Computed values

compound; space group; case; method; N(E) within ~0.2 eV of EF [states/eV per atom]; strain energy per atom [meV per atom]; mean in-plane normal stress in the tension-positive convention [GPa]
Ti3Fe4Ga; P4/mmm; biaxially strained by +4.5% in the (001) plane; WC; 0.795; 57.68; 16.27